Crystal, Case, Method, Remark, Initial-state ΔBE(Zn 1s) vs. the Zn mean in the defect-free film [eV], Initial-state chemical shift of the Zn 1s XPS binding energy from the same atom's defect-free value [eV]
amorphous In-Zn oxide (In:Zn = 1:5), "Zn atom (bonded to 4 O; 3.83 Å from the defect) at interstitial H (charge +1; as a hydroxyl; nearest metals Zn at 2.3 Å, Zn at 2.3 Å, Zn at 2.6 Å, Zn at 2.6 Å and Zn at 2.7 Å)", r²SCAN, "not checked against measurements; a learned potential made the glass; without the cell's charged background, about 0.2 eV higher per unit of positive charge; with the core hole its sign may differ", -0.32, -0.12
amorphous InGaZnO₄, "Zn atom (with a share of the trapped electrons; neighbours O at 2.06, 2.16, 2.17 and 2.26 Å; nearest metal Ga at 2.60 Å; 1.94 Å from the defect) at an O vacancy holding one H (charge -1; as H on metal; the missing O was bonded to 2 Ga and 1 Zn; nearest metals Ga at 1.4 Å, Zn at 1.9 Å, Ga at 2.3 Å, Ga at 3.0 Å and Zn at 3.4 Å)", r²SCAN, "not checked against measurements; a learned potential made the glass; it may ionize in a larger cell; metals trap two of the electrons, and in HSE06 such forms are almost never as stable as charge +1; without the cell's charged background, about 0.2 eV higher per unit of positive charge; with the core hole its sign may differ", 0.09, 0.51